[r2SCAN] OH/H-terminated Si(100)-(2×1) (one of each per dimer, all OH on the same side of the row) after replacement of 0.8 OH per nm² by Cl, recoil ejection of Cl from the surface, momentum imparted along the outward normal to Cl lying 0.14 Å below the uppermost atom and held to the surface by 1 Cl-Si bond, 1.18 nm² surface cell at 0 K: length of its Cl-Si bond to the surface (before the kick) = 2.09 Å, Bader charge of the kicked Cl (before the kick) = -0.76 e
[r2SCAN] Cl-terminated Si₀.₅Ge₀.₅(100)-(2×1) (one Cl per dimer atom), recoil ejection of Cl from the surface, momentum imparted along the outward normal to Cl lying 0.11 Å below the uppermost atom and held to the surface by 1 Cl-Si bond, 1.22 nm² surface cell at 0 K: length of its Cl-Si bond to the surface (before the kick) = 2.04 Å, Bader charge of the kicked Cl (before the kick) = -0.73 e